First-principles data

Compound & Space group & System & Method & Remark & Result \\
\hline
rhombohedral PrBa$_{2}$SbO$_{6}$ & #148 & - & HISS & doubtful & computed largest energy gap near the Fermi level 4.841 eV; computed HOMO-LUMO gap 4.841 eV \\
orthorhombic BiBa$_{2}$KO$_{5}$ & #71 & P replacing O ($\mathrm{P_{O}}$) (next to 1 Bi), 1 in every 20 substituted & HSE06 & - & computed largest energy gap near the Fermi level 1.609 eV; computed HOMO-LUMO gap 1.609 eV; net μ$_{spin}$ per cell 1 μB; highest spin magnetic moment among all atomic sites 0.541 μB \\